Calculated properties

NiAs-type CrSb, -1% axial strain in the [112̄0] direction by PBE+rVV10L -> net spin moment 1.4 μB per atom
MnCoF₂Cl₂ (space group Cmmm) by DFT (LDA) -> net spin moment 0.3 μB per atom
Mn₂Te₃O₉ (space group P6₃/m) by PBE+U -> net spin moment 0.6 μB per atom
VSn₃S₇Se (space group P3m1), under biaxial strain of +2% in the (0001) plane by rev-vdW-DF2 -> net spin moment 0.1 μB per atom
Fe₂Pt₃Co₃ (space group Cmmm), pressure: 20 GPa by PW91 -> net spin moment 1.4 μB per atom
MgFe3Se4 (space group P-4m2), spins ferromagnetic by PW91 -> net spin moment 0.5 μB per atom
VNbS₄, two-dimensional structure by DFT-PBE -> net spin moment 0.3 μB per atom
Sr2MnSi3 (space group Pnnm) by DFT-PBE -> net spin moment 0.0 μB per atom
rock-salt ErSb (space group Fm-3m), -1% biaxial strain in the (111) plane by DFT-PBE -> net spin moment 1.3 μB per atom
AgFeNiAl (space group F4̄3m), at the lattice parameters of RuFeNiAl by DFT (LDA) -> net spin moment 0.7 μB per atom
Cs₃CuNiO₄ (space group Cmcm) by DFT (r2SCAN) -> net spin moment 0.0 μB per atom
fcc Ni by AM05 -> net spin moment 0.6 μB per atom; vs expt.: saturation moment per atom = 0.616 μB (extrapolated to 0 K)